DFT results

Formula & Symmetry & Theory & Result \\
\hline
Y$_5$W$_2$O$_{12}$ & C2/m, No. 12 & r²SCAN & shear modulus μ 79 GPa; E-modulus 205 GPa \\
zinc-blende thallium antimonide & - & r2SCAN+rVV10 & formation energy 0.13 eV per atom \\